Simulation summary

Cu2TiS3 (No. 12) was studied in HISS+SOC, where its calculated VBM–CBM gap equals 1.46 eV.
Cu2CdGeSTe3 (No. 8) was studied in r²SCAN, where its min. optical phonon freq. at Γ (imag. as negative) equals 47.44 1/cm.